Calculated properties

SrAuGe (P6̄m2)
functional: DFT-r2SCAN
average volume per atom: 25.3 Å³/atom

CaY2Zn9 (R-3m)
functional: DFT-r2SCAN
remark: metallic, and in good metals electrons carry most of the heat
Pugh ratio (K/G): 1.81
P-wave velocity VP: 4.56 km s⁻¹
transverse sound velocity: 2.58 km s⁻¹
average sound velocity: 2.86 km s⁻¹
ΘD: 325 K
minimum lattice thermal conductivity κ_min: 0.79 W m-1 K-1